First-principles data

Q: What does rVV10 give for triclinic Hf2SnSTe4Se in P1?
A: The density of states within about 0.4 eV of the Fermi level is 0.476 states/eV per atom and the energy of mixing from Hf2SnSSe5 and Hf2SnSTe5 in the Cm structure is 4.315 meV/atom.

Q: What does r2SCAN give for hexagonal W4Ni3 in P6/mmm?
A: The density of states within about 0.2 eV of the Fermi level is 1.112 states/eV per atom.

Task: estimate the DSH result for tetragonal ordered Sn0.5Ge0.5O2 in I-4m2.
Answer: computed band gap 4.40 eV

Task: estimate the PBEsol result for tetragonal YTi2Mn3 in P4/mmm.
Answer: lowest optical phonon at the zone centre (negative if imaginary) 82.90 cm⁻¹